{"compound": "Sr2Ni(SeO3)3", "space_group": "P-1", "method": "r2SCAN+U", "mean Bader basin volume (Sr) [Å³]": 17.1, "mean Bader basin volume (Ni) [Å³]": 9.2, "mean Bader basin volume (Se) [Å³]": 16.0, "mean Bader basin volume (O) [Å³]": 14.9}